DFT results

Crystal & Symmetry & Case & Method & Remark & Result \\
\hline
TiZr₂MoN₄ & P3m1 & - & PET-OMat-S (machine-learned potential) & without LO-TO splitting & ω_max(Γ) 542 cm⁻¹ \\
Mg₂CdZnSe₄ & Amm2 & - & DFT (PBEsol) & - & K0 52 GPa \\
Hf₂TiSe₆ & R-3 & ε_biax = -3% in the (0001) plane & rVV10 & without LO-TO splitting & ω_max(Γ) 246 cm⁻¹ \\
SbTaO₄ & I4₁/a & - & DFT (PBEsol) & - & heat of formation -2.13 eV/atom \\
Ba₃La₃YO₉ & R3 & - & DFT (PBEsol) & - & average electronic part of the relative permittivity 4.317; long-wavelength index of refraction (isotropic average) 2.078; birefringence (ne − no) 0.001 \\
Zr₄InSnN₂ & P-6m2 & - & HSE06 hybrid DFT & - & second-order elastic constant C33 245.7 GPa; second-order elastic constant C44 94.00 GPa; Voigt-Reuss-Hill Poisson ratio ν_VRH 0.266; polycrystalline longitudinal sound velocity 5.849 km/s; polycrystalline shear wave velocity 3.301 km/s; Debye temperature from elastic wave velocities 423.6 K \\
Sr₃In₂As₄ & C2/m & - & PET-OMat-S (machine-learned potential) & - & isotropic shear modulus μ (Hill approximation) 15.21 GPa; VRH-averaged elastic modulus E 39.62 GPa; Voigt-Reuss-Hill Poisson ratio ν_VRH 0.303; polycrystalline longitudinal sound velocity 3.385 km/s; polycrystalline shear wave velocity 1.801 km/s; Debye temperature from elastic wave velocities 190.4 K \\
ScBiSb₂Se₂Te₄ & Pm & ε_biax = +0.5% in the (010) plane & rVV10 & - & wavenumber of the lowest-lying optical phonon at the Brillouin zone centre (negative if imaginary) 37.54 cm⁻¹ \\
Ti₃Zn₂Ga & P4/mmm & biaxially strained by +1.5% in the (001) plane, cell otherwise fixed & DFT (PBEsol) & - & wavenumber of the lowest-lying optical phonon at the Brillouin zone centre (negative if imaginary) 104.0 cm⁻¹ \\
LaScO₃ (lanthanum scandate) & R-3 & at the lattice parameters of LaLuO₃ & DFT (PBEsol) & without LO-TO splitting & ω_max(Γ) 531 cm⁻¹ \\
AuCuGa2Te4 & I-42m & - & DFT (PBEsol) & - & volume per atom 28.1 Å3/atom \\
Ti₂Pt₂GeSi & R3m & ε_biax = -2% in the (0001) plane & DFT (PBEsol) & - & wavenumber of the lowest-lying optical phonon at the Brillouin zone centre (negative if imaginary) 62.23 cm⁻¹ \\